Calculated properties

## Ag-Cu compound AgCu₅ (P4/mmm), at 10 GPa
HSE06 results
computed band gap: 0.00 eV

## ZrPt₂S₂Te₄ (P3m1), at 0.5 GPa
HSE06 results
computed band gap: 0.00 eV

## infinite-layer SrCuO2 (P4/mmm), +3.6% uniaxial strain along [110], other dimensions held
HSE06 results
computed band gap: 0.00 eV
expt.: unstrained SrCuO2 (phase not stated): optical gap 1.8 eV

## Ca₂Co₄B₄ON (Cmmm), +2.4% uniaxial strain along [100]
HSE06 results
computed band gap: 0.00 eV

## CaInCl3 (Cmcm), on the lattice of CaInBr3
evGW0@PBEsol results
computed band gap: 5.54 eV

## GaAl2As2Sb (Imm2), +1.2% biaxial strain in the (010) plane
ωB97X results
computed band gap: 5.88 eV

## thortveitite (scandium pyrosilicate) (C2/m), +0.5% uniaxial strain along [001]
GGA-PBEsol results
computed band gap: 4.42 eV

## In3AlPSb3 (R3m)
mBEEF results
computed band gap: 0.00 eV